Computed values

half-Heusler TiPtGe (F-43m), Y substituting for Pt, 1 in 8 | hybrid DFT (HSE06) | calculated largest energy gap near the Fermi level 0.242 eV | calculated electronic gap between occupied and empty levels 0.000 eV